Computed values

compound  symmetry  case  theory  maximum first-shell Se–neighbour separation r$_{max}$ [Å]  mean lateral strain ε$_{lat}$ [%]
Mo$_2$SeTe$_3$  #6  +1.5% uniaxial strain along [100]  r2SCAN+D3(BJ)  2.529  -0.665